DFT results

Q: What does r2SCANh give for In3Ga2P4Sb in Cm (+1.5% shear strain between [100] and [010])?
A: The theoretical band gap is 1.33 eV.